Calculated properties

Calculations on the W-decorated Σ9 (221)[1-10] symmetric tilt grain boundary in fcc Ir (substituting for Ir, 2.25 solute atoms per nm²) with r2SCAN meta-GGA yield a min. W-Ir interatomic distance, d_min of 2.64 angstrom, a Bader partial charge on the W solute of 1.39 e and a change in grain boundary normal expansion with respect to the clean boundary of 0.01 angstrom.